A surface Al atom (bonded to H and 9 Al; level with the adsorbate-free surface's top heavy atom) beside the adsorbed product of the step B2H6 → H* + B2H5* (B2H6 dissociates at its B-H bond) on bare Al(111) slab (coverage 0.91 per nm²) was studied in PBEsol ΔSCF on r2SCAN+rVV10 geometries (remark: its lab check passed, but had no case like this; the product may have lower forms), where its core-level Al 2p3/2 binding energy (from the Fermi level, calibrated to one measured line) equals 72.78 eV and its core-level Al 2p3/2 binding-energy shift (relative to the substrate's own line) equals 0.14 eV. A surface Al atom (bonded to 3 N, and to N of the adsorbate; 0.1 Å above the adsorbate-free surface's top heavy atom; one of 3 alike) beside reacted W(NtBu)2(NMe2)2 (split into C10H24N3W (on Al and N) and C2H6N (on Al)) on clean AlN(101̄0) (coverage 0.59 per nm²) was studied in r2SCAN ΔSCF on r2SCAN+rVV10 geometries (remark: its lab check passed, but had no case like this; its calibration, in a metal, may not carry over; other products may be lower), where its core-level Al 2p3/2 binding energy (from the vacuum level of the adsorbate-free surface, calibrated to one measured line) equals 77.63 eV. An Al atom (in AlCl2; bonded to 2 Cl, and to 2 N and Ga of the surface) of reacted AlCl3 (split into AlCl2 (on Ga and N) and Cl (on Ga)) on clean GaN(101̄0) (coverage 1.01 per nm²) was studied in HSE06 ΔSCF on r2SCAN+rVV10 geometries (remark: its lab check passed, but had no case like this; its calibration, in a metal, may not carry over; other products may be lower), where its core-level Al 2p3/2 binding energy (from the vacuum level of the adsorbate-free surface, calibrated to one measured line) equals 79.67 eV.